amorphous InGaZnO₄ with a low mass density of 4.75 g cm⁻³, Zn atom (bonded to 3 O at 1.84 to 1.96 Å), sample 7, generated by quenching, no defect introduced / DFT-r2SCAN (remark: such values missed their lab check; a learned potential made the glass) / QCC C_Q for Zn-67: 52.2 MHz / EFG asymmetry parameter η: 0.63